Calculated properties

1. entrance-channel complex of the gas-phase TaH3F2 + AlH3 → TaH4F + AlH2F exchange reaction, singlet: ωB97X-D3(BJ) ΔS(298 K, 1 bar) relative to separated reactants -150.1 J/(mol K), Ta–Al distance for the extra bond between the two reactants 2.81 Å, MBO(Ta–Al) for the additional bond between reactants 1 and 2 0.45, H–Al distance for the extra bond between the two reactants 1.70 Å, MBO(H–Al) for the additional bond between reactants 1 and 2 0.44, q_Hirshfeld (first reactant fragment) 0.06 e
2. the product complex of the gas-phase protolysis TaH(CH3O)4 + H2 → TaH2(CH3O)3 + CH3OH, singlet: ωB97X-D3(BJ) ΔS(298 K, 1 bar) relative to separated reactants -112.0 J/(mol K), q_Hirshfeld (first reactant fragment) -0.01 e
3. reactant-side complex along the gas-phase abstraction path from GaF3 + SiCl3 to GaF2 + SiCl3F, doublet: ωB97X-D3(BJ) ΔS(298 K, 1 bar) relative to separated reactants -144.4 J/(mol K), Ga–Cl distance for the extra bond between the two reactants 2.41 Å, MBO(Ga–Cl) for the additional bond between reactants 1 and 2 0.42, q_Hirshfeld (first reactant fragment) -0.22 e, excess of spin-up over spin-down electrons on the first reactant's atoms 0.06
4. reactant complex of the gas-phase abstraction CuI + SiCl3 → Cu + SiCl3I, doublet: ωB97X-D3(BJ) ΔS(298 K, 1 bar) relative to separated reactants -140.9 J/(mol K), Cu–Cl distance for the extra bond between the two reactants 2.35 Å, MBO(Cu–Cl) for the additional bond between reactants 1 and 2 0.43, Cu–Si distance for the extra bond between the two reactants 2.28 Å, MBO(Cu–Si) for the additional bond between reactants 1 and 2 0.66, q_Hirshfeld (first reactant fragment) 0.01 e
5. gas-phase adduct of Al(CH3)F2 with HF preceding protonolysis to AlF3 and CH4, singlet: ωB97X-D3(BJ) ΔS(298 K, 1 bar) relative to separated reactants -118.7 J/(mol K), q_Hirshfeld (first reactant fragment) -0.19 e
6. entrance-channel complex of the gas-phase Sc(C2H5)Br2 + Zn(C2H5)2 → Sc(C2H5)2Br + Zn(C2H5)Br exchange reaction, singlet: ωB97X-D3(BJ) ΔS(298 K, 1 bar) relative to separated reactants -210.9 J/(mol K), Sc–Zn distance for the extra bond between the two reactants 2.61 Å, MBO(Sc–Zn) for the additional bond between reactants 1 and 2 0.16, Sc–C distance for the extra bond between the two reactants 2.61 Å, MBO(Sc–C) for the additional bond between reactants 1 and 2 0.20, Sc–H distance for the extra bond between the two reactants 2.24 Å
7. reactant complex of the gas-phase abstraction Ru(PhEt)(chd) + F → Ru(cyclo[CH2CHCHCHCHCH])(PhEt) + HF, doublet; PhEt: ethylbenzene, chd: 1,3-cyclohexadiene: ωB97X-D3(BJ) ΔS(298 K, 1 bar) relative to separated reactants -96.3 J/(mol K), Ru–F distance for the extra bond between the two reactants 1.95 Å, MBO(Ru–F) for the additional bond between reactants 1 and 2 0.59, q_Hirshfeld (first reactant fragment) 0.38 e, excess of spin-up over spin-down electrons on the first reactant's atoms 0.94
8. reactant complex of the gas-phase addition W((CH3)3CN)2(N(CH3)2)2 + N2H4 → W((CH3)3CNH)((CH3)3CN)(N(CH3)2)2(NH2NH), singlet: ωB97X-D3(BJ) ΔS(298 K, 1 bar) relative to separated reactants -157.4 J/(mol K), q_Hirshfeld (first reactant fragment) 0.05 e
9. reactant complex of the gas-phase ligand exchange Cu(dmap)2 + Al(CH3)3 → Cu(dmap)(CH3) + Al(dmap)(CH3)2, doublet; dmap: 1-dimethylamino-2-propoxide: ωB97X-D3(BJ) ΔS(298 K, 1 bar) relative to separated reactants -199.5 J/(mol K), q_Hirshfeld (first reactant fragment) 0.38 e, excess of spin-up over spin-down electrons on the first reactant's atoms 1.00
10. the reactant complex of the gas-phase protolysis Al(CH3)2Cl + (CH3)3CNH2 → Al((CH3)3CNH)(CH3)Cl + CH4, singlet: ωB97X-D3(BJ) ΔS(298 K, 1 bar) relative to separated reactants -184.1 J/(mol K), q_Hirshfeld (first reactant fragment) -0.35 e
11. reactant complex of the gas-phase abstraction Ru(C6H6)(chd) + O → Ru(cyclo[CH2CHCHCHCHCH])(C6H6) + OH, triplet; chd: 1,3-cyclohexadiene: ωB97X-D3(BJ) (ωB97X-V for some structures) ΔS(298 K, 1 bar) relative to separated reactants -92.0 J/(mol K)
12. reactant complex of the gas-phase abstraction Rh(EtCp)(cod) + OH → Rh(cyclo[C(CHCH3)CHCHCHCH])(cod) + H2O, doublet; cod: 1,5-cyclooctadiene: ωB97X-D3(BJ) ΔS(298 K, 1 bar) relative to separated reactants -135.9 J/(mol K), Rh–O distance for the extra bond between the two reactants 2.25 Å, MBO(Rh–O) for the additional bond between reactants 1 and 2 0.66, q_Hirshfeld (first reactant fragment) 0.35 e, excess of spin-up over spin-down electrons on the first reactant's atoms 0.75
13. reactant complex of the gas-phase protolysis Rh(hfac)(CO)2 + N2H4 → Rh(NH2NH)(CO)2 + Hhfac, singlet; Hhfac: hexafluoroacetylacetone (enol), hfac: hexafluoroacetylacetonate: ωB97X-D3(BJ) ΔS(298 K, 1 bar) relative to separated reactants -150.5 J/(mol K), q_Hirshfeld (first reactant fragment) -0.23 e
14. product-side complex on the gas-phase ligand-exchange pathway from GaH2(C2H5) + AlH3 to GaH3 + AlH2(C2H5), singlet: ωB97X-D3(BJ) ΔS(298 K, 1 bar) relative to separated reactants -154.6 J/(mol K), Ga–Al distance for the extra bond between the two reactants 2.57 Å, MBO(Ga–Al) for the additional bond between reactants 1 and 2 0.38, Ga–H distance for the extra bond between the two reactants 1.73 Å, MBO(Ga–H) for the additional bond between reactants 1 and 2 0.49, H–Al distance for the extra bond between the two reactants 1.76 Å
15. an intermediate of the gas-phase ligand exchange Ir(EtCp)(CO)2 + AlH3 → IrH(CO)2 + AlH2(EtCp), singlet, with both the old and the new bonds: ωB97X-D3(BJ) ΔS(298 K, 1 bar) relative to separated reactants -145.6 J/(mol K), Ir–Al distance for the extra bond between the two reactants 2.59 Å, MBO(Ir–Al) for the additional bond between reactants 1 and 2 0.49, q_Hirshfeld (first reactant fragment) 0.10 e
16. product-side complex of the gas-phase silylation Sc(N(CH3)2)3 + Si2H6 = Sc(N(CH3)2)2(SiH3) + SiH3N(CH3)2, singlet: ωB97X-D3(BJ) ΔS(298 K, 1 bar) relative to separated reactants -169.9 J/(mol K), q_Hirshfeld (first reactant fragment) 0.17 e
17. the reactant complex of the gas-phase insertion Al(CH3)2Cl + GeH2 → Al(GeH2Cl)(CH3)2, singlet: ωB97X-D3(BJ) ΔS(298 K, 1 bar) relative to separated reactants -168.6 J/(mol K), Al–H distance for the extra bond between the two reactants 1.74 Å, MBO(Al–H) for the additional bond between reactants 1 and 2 0.43, C–Ge distance for the extra bond between the two reactants 2.19 Å, MBO(C–Ge) for the additional bond between reactants 1 and 2 0.62, q_Hirshfeld (first reactant fragment) 0.02 e